Computed values

r²SCAN predicts that Mg on Al's site next to Si on Al's site in wurtzite AlN (space group P63mc) (charge +1, C1 symmetry, atom: the defect's Si, with 4 N as neighbours) has a single-atom (Einstein) wavenumber (stiffest axis, with all other atoms held) of 583 cm-1, a single-atom (Einstein) wavenumber (middle axis, with all other atoms held) of 548 cm-1 and a single-atom (Einstein) wavenumber (softest axis, with all other atoms held) of 531 cm-1.

HSE06 ΔSCF gives an N atom (bonded to 3 Si at 1.75 to 1.78 Å; 2.4 Å from the defect's centre; 1.7 Å into the amorphous Si3N4 from the interface) at an N vacancy (charge +1; 1.6 Å into the amorphous Si3N4 from the interface) in a stack of Si3N4/Si(001) (remark: atoms' shifts narrowly missed their lab check; one small model of the interface) a core-level N 1s binding-energy shift (relative to the same atom without the defect) of 0.46 eV.

r2SCAN molecular dynamics predicts that one impact of a neutral 25 eV Kr atom on clean TiN(100) surface (incident along the normal, on a line that passes 1.08 Å from N at the top and 1.12 Å from Ti 0.2 Å below the top, slab at 0 K, depths below the host's highest atom, negative above it) (remark: one trajectory, not a mean) has a kinetic energy of the slab (at 51.3 fs) of 8.44 eV, a kinetic energy of the slab (at 92.9 fs) of 5.73 eV, a kinetic energy of the slab (at 157.5 fs) of 7.76 eV, a kinetic energy of the slab (at 174.3 fs) of 8.62 eV, a kinetic energy of the slab (at 190.5 fs) of 7.03 eV and a kinetic energy of the slab (at 219 fs) of 6.19 eV.

rev-vdW-DF2 gives the band of the N-C stretch of CH3 bonded to N (mixed with the N-C stretch of CH2 bonded to C and N; C-C stretch of CH3 bonded to C; the 2nd highest in wavenumber of 3 such; 2 modes per cell) at the reacting site after the step O-H* + Hf(NEtMe)4 → O-Hf(NEtMe)3* + HNEtMe on a-SiO2 (4.1 OH/nm²) (1.5 nm² cell) (remark: not checked against measurements; one small patch, and a learned potential made the glass; the product may have lower forms) an infrared intensity (per cell, field normal to the surface) of 34 km/mol.

HSE06 ΔSCF on r2SCAN+rVV10 geometries gives a surface Ga atom (bonded to 5 O, and to O of the adsorbate; 1.8 Å below the adsorbate-free surface's top heavy atom) beside the adsorbed product of the step O-GaMe2* + O3 → O-GaMe(OOOMe)* (earlier: GaMe3 binds at O-H and loses Me as CH4) on hydroxylated β-Ga2O3(010) at a terminal OH coverage of 5.8 nm⁻² and a bridging OH coverage of 5.8 nm⁻² (coverage 0.73 per nm²) (remark: its lab check passed, but had no case like this; its calibration, in a metal, may not carry over; the product may have lower forms) a core-level Ga 2p3/2 binding energy (from the vacuum level of the adsorbate-free surface, calibrated to one measured line) of 1122.51 eV.

PBEsol on r2SCAN+rVV10 geometries predicts that Y impurity replacing Hf at the 180° DW on (010) in the polar o-phase (Pca2_1) of HfO2 (with the tetragonal pattern reversed and the polar layers in register, which is locally Pbca, at -2% biaxial strain across the polar axis, charge -1, defect at (0, 0, 0) of the non-polar parent's cell, one defect per 52 Å² of wall) (remark: not checked against measurements; uncorrected for its images' field, which can attract the wall) has a binding energy to the wall (positive if they attract) of 0.033 eV and a size of its energy difference between the two domains of 0.000 eV.

HISS gives Rh on Sn's site in rutile SnO2 (space group P42/mnm) (net spin 2 μB at charge +1 and 1 μB at charge 0) a mass-weighted displacement ΔQ between the charge states (+1/0) of 1.20 amu^½ Å and a largest displacement of an atom between the charge states (+1/0) of 0.05 Å.

ωB97M-V/SMD//B3LYP-D4 predicts that the Si-Ge bond-breaking step in wet etching of SiGe (modeled by the Si(GeH3)(OH)2-GeH3 cluster) by liquid water (2 further explicit waters, in pure water, associative path) (remark: this method missed its lab check) has an electronic energy of the reactant complex relative to the separated reactants of -43.5 kJ/mol, an electronic energy of the first transition state relative to the separated reactants (Si-O forms) of 1.9 kJ/mol, an electronic energy of the first intermediate relative to the separated reactants (adduct) of 2.7 kJ/mol, an electronic energy of the second transition state relative to the separated reactants (Si-Ge breaks) of 31.0 kJ/mol, an electronic energy of the second intermediate relative to the separated reactants (with the bond broken and a new group on the center) of 30.3 kJ/mol and an electronic energy of the third transition state relative to the separated reactants (H transfer) of 49.5 kJ/mol.

r2SCAN+rVV10 gives the reaction Si-H* + InCl3 → Si-InCl2* + HCl (ligand exchange on a hydrogen-ended surface) on hydrogen-passivated Si(100)-2×1 surface with one H bonded to each dimer Si atom (1.18 nm² cell) (remark: other bonds change too) a zero-point correction to the activation barrier (from the adsorbed state) of -0.11 eV, a zero-point correction to the transition-state energy (relative to the separated reactants) of -0.10 eV and a zero-point correction to the reaction energy (from the separated reactants to the separated products) of -0.04 eV.

PBEsol ΔSCF on r2SCAN+rVV10 geometries predicts that a C atom (bonded to 3 H and Hf, and to Hf of the surface) of intact adsorbed HfCp2Me2 on (-111)-oriented monoclinic HfO2 after surface hydroxylation (2.3 × 10¹⁴ terminal and 2.3 × 10¹⁴ bridging OH groups/cm²) (coverage 0.76 per nm²) (remark: its lab check passed, but had no case like this) has a core-level C 1s binding energy (from the vacuum level of the adsorbate-free surface, calibrated to one measured line) of 288.64 eV.

r2SCAN+rVV10 predicts that an M-phase (P21/c) ZrO2 (001) film with 6 layers of metal ions and vacuum on both sides (2×1 cell, bare, doped with 2 Dy for Zr and 1 O vacancy per 54 Å² cell, dopants in the second cation layer) (remark: not checked against measurements; includes a lasting rearrangement of the host) has a solution energy (taking up bixbyite Dy2O3 and giving off monoclinic ZrO2) of -0.066 eV per Dy and a change on doping in the vacuum-level step (face near the dopants minus far face) of -0.56 eV.

r2SCAN+rVV10 predicts that polar orthorhombic (Pca21) ZrO2 with La on 3.12% of the cation sites and H on 1.56% of the anion sites (stress-free, one quasi-random Zr31LaO63H cell, single domain, axis 1 the long one and 3 along the polarization as counted from fluorite) (remark: not checked against measurements) has an elastic constant C44 of 86 GPa, an elastic constant C55 of 86 GPa and an elastic constant C66 of 120 GPa.